First-principles data

r2SCAN predicts that NbPt₃Si (space group P4/mbm) has an energy of formation of -0.45 eV/atom.

r2SCAN+rVV10 gives WSi₂O₇ (space group P2₁) an energy of formation of -2.73 eV/atom.